We ran r2SCAN+rVV10 on Ca3Bi2 (space group R-3c) and found that its total magnetic moment per atom is 0.00 μB/atom.